When CsKBi2O4 in C2 is calculated with MACE-MPA-0 (machine-learned potential), the transverse speed of sound in a polycrystal is 1.150 km/s and the elastic Debye temperature is 131.6 K.
When monoclinic Y6Ge2Te3Se in C2, #5 is calculated with SevenNet-l3i5 (machine-learned potential), the transverse speed of sound in a polycrystal is 2.118 km/s and the elastic Debye temperature is 233.3 K.
We ran DFT-PBEsol on tetragonal CsKRb2Li4Te4 in I4mm, #107 and found that its transverse speed of sound in a polycrystal is 1.665 km/s and its elastic Debye temperature is 174.5 K.
When rhombohedral BaSrZr2O6 in R3, #146 is calculated with MACE-MPA-0 (machine-learned potential), the transverse speed of sound in a polycrystal is 2.941 km/s and the elastic Debye temperature is 386.9 K.
When tetragonal Hf3TaIn8 in I4/mmm, #139 is calculated with MACE-MPA-0 (machine-learned potential), the transverse speed of sound in a polycrystal is 1.661 km/s and the elastic Debye temperature is 195.6 K.
When triclinic CsRbSb2STe3 in P1, #1 is calculated with PET-MAD-S 1.6 (machine-learned potential), the transverse speed of sound in a polycrystal is 0.996 km/s and the elastic Debye temperature is 94.79 K.
When orthorhombic BaYAgSTe2 in Cmcm, #63 is calculated with DFT-r2SCAN, the transverse speed of sound in a polycrystal is 2.133 km/s and the elastic Debye temperature is 227.9 K.
When Ga2B2AsP3 in Pm is calculated with DFT-PBEsol, the transverse speed of sound in a polycrystal is 4.313 km/s and the elastic Debye temperature is 563.5 K.
When cubic ordered YSb0.75As0.25 in Pm-3m, #221 is calculated with DFT-r2SCAN, the transverse speed of sound in a polycrystal is 2.745 km/s and the elastic Debye temperature is 295.9 K.
We ran PET-MAD-S 1.6 (machine-learned potential) on K2Na2Mg3ZnP4 in Fmm2 and found that its transverse speed of sound in a polycrystal is 2.842 km/s and its elastic Debye temperature is 332.2 K.
We ran DFT-PBEsol on triclinic Ag2HPS4 in P1, #1 and found that its transverse speed of sound in a polycrystal is 1.589 km/s and its elastic Debye temperature is 200.0 K.
When SrAlInSnO6 in R3 is calculated with DFT-PBEsol, the transverse speed of sound in a polycrystal is 3.245 km/s and the elastic Debye temperature is 442.5 K.